Simulation summary

crystal	space group	case	theory	remark	result
layered hexagonal (held flat) AlN with Sc on 8.33% of the cation sites	-	clamped to the wurtzite phase's (0001) plane at 0% biaxial strain, one quasi-random Al44Sc4N48 cell	DFT (PBEsol)	not checked against measurements	energy relative to the wurtzite film 338.8 meV per formula unit
clean Ru(0001)	-	reaction C6H9* + H2O → hexyne + OH* at a full inhibitor layer of 3-hexyne (bound by hexyne → C6H9* + ½ H2; 3.2 per nm²), simulation cell cross-section 1.57 nm²	r2SCAN+rVV10	this method missed its lab check on layers' densities and losses	reaction energy (from the separated reactants to the adsorbed products) -0.60 eV; reaction energy (from the separated reactants to the separated products) 2.18 eV; reaction energy (from the separated reactants to the separated products, with the surface annealed) 1.91 eV; desorption energy of the gaseous product 2.78 eV
reaction 2 Co(iPr-dad)2(g) + 9 Al(CH3)3(g) + 49/6 H2(g) → Co2Al9(s) + 76/9 CH3CHCH2(g) + 8 HCN(g) + 77/3 CH4(g)	-	iPr-dad: 1,4-diisopropyl-1,4-diazabutadiene	rev-vdW-DF2	this method missed its lab check, putting depositions too far uphill	electronic reaction energy -4.22 eV; reaction free energy with each gas at 1 bar (200 °C) -18.60 eV; reaction free energy with each gas at 1 bar (300 °C) -21.59 eV; reaction free energy with each gas at 1 bar (400 °C) -24.48 eV
amorphous SiO2 with 4.1 OH per nm²	-	reaction [C2H3O2]* + Zr(NMe2)4 → NMe2* + [C2H3O2]Zr(NMe2)3 (Zr(NMe2)4 = tetrakis(dimethylamido)zirconium) at a full inhibitor layer of acetic acid (bound by AcOH + OH* → C2H3O2* + H2O; 3.4 per nm²), less one molecule per cell,, 1.45 nm² cell, gas at 10 Pa	transition-state theory on rev-vdW-DF2//r2SCAN+rVV10	not checked against measurements; an unconfirmed saddle; one patch of a glass that a learned potential made; the slab has a lower form; with estimated vibrations	log10 of the net rate per site in s⁻¹, ignoring competing reactions (150 °C) -1.0; log10 of the net rate per site in s⁻¹, ignoring competing reactions (250 °C) -1.8; log10 of the net rate per site in s⁻¹, ignoring competing reactions (350 °C) -2.3
hexagonal RbAu4In6	P-6m2	DFT-r2SCAN optimised crystal structure	r2SCAN + Boltzmann transport with a constant mean free path	this method missed its lab check	ordinary weak-field Hall coefficient at 295 K (negative if electron-like) (field along a) 2.00 ×10⁻¹⁰ m³/C; ordinary weak-field Hall coefficient at 295 K (negative if electron-like) (field along c) 7.76 ×10⁻¹⁰ m³/C; ordinary weak-field Hall coefficient at 295 K (negative if electron-like) (averaged over directions) 3.92 ×10⁻¹⁰ m³/C
gallium(III) nitride	P63mc	ordered alloy with scandium at a site fraction x = 1/4 on the gallium sublattice, hexagonal wurtzite, P3m1-symmetric Ga3ScN4 cell with no net charge, containing pure Sc (0001) atomic layers, stretched along [0001], free of lateral and shear stress	DFT (r2SCAN)	-	transverse strain (perpendicular to the load and to [2-1-10], at 15% tensile strain) -1.9 %; transverse strain (perpendicular to the load and to [2-1-10], at 16.2% tensile strain) -1.9 %; transverse strain (perpendicular to the load and to [2-1-10], at 17.5% tensile strain) -1.8 %
an isolated pair of neutral Y and Au atoms	-	lowest electronic state found, spin-unrestricted	scalar-relativistic r2SCAN	-	net number of unpaired spins (0.8 Å apart) 2; net number of unpaired spins (0.9 Å apart) 2; net number of unpaired spins (1 Å apart) 2; net number of unpaired spins (1.1 Å apart) 2; net number of unpaired spins (1.2 Å apart) 2; net number of unpaired spins (1.3 Å apart) 2
bare Co(0001)	-	reaction CoCp2 → Co(C5H5)* + C5H5* (CoCp2 = bis(cyclopentadienyl)cobalt) at a full inhibitor layer of aniline (bound by aniline → C6H6N* + ½ H2; 2.0 per nm²), less one molecule per cell,, 1.47 nm² cell, gas at 10 Pa	transition-state theory on rev-vdW-DF2//r2SCAN+rVV10	not checked against measurements; from a constrained structure, not a true saddle; with estimated vibrations	Arrhenius activation energy of the reaction from the adsorbed state (250 °C) 0.62 eV; log10 of the rate constant of the reaction from the adsorbed state in s⁻¹ (250 °C) 5.2; log10 of the reverse rate constant in s⁻¹ (250 °C) -3.6; log10 of the reaction probability per collision (250 °C) -2.4
SiBr2N(CH3)2 adsorbed on Si-terminated ZrSi2(021) (axes c < a < b)	-	-	r2SCAN+rVV10//rev-vdW-DF2	the same calculation in rev-vdW-DF2 missed its lab check	formation energy (against CH4(g), NH3(g), SiH4(g), HBr(g) and H2(g)) -1.45 eV
beta-Ga2O3	C2/m	C on O's site next to Ge on Ga's site, charge +1, on the O site with 3 Ga at 1.84 to 1.94 Å and the Ga site with 4 O at 1.84 to 1.87 Å, atom: C with 1 O at 1.58 Å, 1 Ge at 1.91 Å and 2 Ga at 1.96 to 2.00 Å, part of the defect	r2SCAN ΔSCF	such values missed their lab check	initial-state part of the C 1s shift (relative to interstitial C at charge +4) -6.38 eV
β-Si3N4(0001) with 6.0 NH2 and 6.0 NH per nm²	-	reaction N-SiCl3* + NH3 → N-SiCl2(NH2)* + HCl (co-reactant's ligand exchange; following N-H* + SiCl4 → N-SiCl3* + HCl; the grafted Si is bonded to one NH of the surface), 1.50 nm² cell	ωB97M-V//r2SCAN+rVV10 with a CCSD(T) cluster correction	not checked against measurements	adsorption energy before reaction (negative if bound) -0.32 eV; reaction energy (from the separated reactants to the separated products) 0.25 eV; reaction energy (from the separated reactants to the adsorbed products, before desorption) -0.71 eV; desorption energy of the gaseous product 0.96 eV
a Si dangling bond (backed by three O) near the interface of SiO2 on the polar faces of 4H-SiC	-	4.6 Å into the amorphous SiO2 from interface 1, the Si face, (0001), of 4H-SiC against SiO2, total charge 0, reaction: Si-H + NH3 → Si-NH2 + H2	hybrid DFT (HSE06)	one path at one site in one model; an end point may not be fully relaxed; more than one step, with one saddle converged; not checked against measurements	energy of the transition state relative to the neutral passivated site alone and NH3 in the gas 2.14 eV
amorphous indium gallium zinc oxide with an atomic ratio of In:Ga:Zn = 5:1:6	-	Zn atom (bonded to 3 O; to 4 O without the defect; 3.24 Å from the defect) at interstitial H (charge -1; as a hydroxyl; nearest metals Zn at 2.3 Å, Zn at 2.4 Å, In at 2.7 Å, In at 2.7 Å and In at 3.1 Å)	LAK on r2SCAN geometries	such values missed their lab check; a learned potential made the glass; metals trap two of the electrons, and in HSE06 such forms are almost never as stable as charge +1; includes a lasting rearrangement of the glass	quadrupole coupling C_Q of ⁶⁷Zn 19.3 MHz
the reaction CHF2* → CF2* + H* on Rh(111)	-	-	optB88-vdW//rev-vdW-DF2	the same calculation in rev-vdW-DF2 missed its lab check	activation barrier from the adsorbed reactant 0.46 eV
gas-phase dissociative electron attachment e⁻ + WO2Et2 → W(O)Et2 + O⁻	-	-	ωB97M-V//ωB97X-D3(BJ)	not checked against measurements; a ground state's spin is unsure	thermochemical threshold energy at 0 K 6.07 eV
low-density amorphous InGaZnO4 (5.53 g/cm³)	-	O atom (bonded to 2 In and 2 Ga; 3.02 Å from the defect) at an O vacancy (charge 0; the missing O was bonded to 1 In and 2 Ga; nearest metals Ga at 1.5 Å, In at 1.7 Å, Ga at 2.5 Å, Zn at 3.3 Å and In at 3.4 Å)	LAK on r2SCAN geometries	such values missed their lab check; a learned potential made the glass	quadrupole coupling C_Q of ¹⁷O -1.44 MHz